Computed values

compound & system & method & remark & log10 of the pseudo-first-order rate constant (s⁻¹) for reaction of a free site with the gas at 1 Torr and 100 °C & log10 of the pseudo-first-order rate constant (s⁻¹) for reaction of a free site with the gas at 1 Torr and 200 °C & log10 of the pseudo-first-order rate constant (s⁻¹) for reaction of a free site with the gas at 1 Torr and 300 °C & log10 of the pseudo-first-order rate constant (s⁻¹) for reaction of a free site with the gas at 1 Torr and 400 °C & log10 k for the surface reaction of the adsorbed reactant (k in s⁻¹, 100 °C) & log10 k for the surface reaction of the adsorbed reactant (k in s⁻¹, 200 °C) \\
\hline
(101) surface of α-cristobalite SiO$_2$ with 4.9 Q³ silanols per nm² & reaction O-SiHCl2* + H2O2 → O-SiHCl(OOH)* + HCl (co-reactant's ligand exchange; following O-H* + SiHCl3 → O-SiHCl2* + HCl; the grafted Si is bonded to one O of the surface), calculated in a cell of 1.63 square nanometers & transition-state theory on r²SCAN+rVV10 & this method missed its lab check on barriers; a higher saddle may lie on the way & 1.7 & 1.2 & 0.9 & 0.7 & 5.0 & 6.2 \\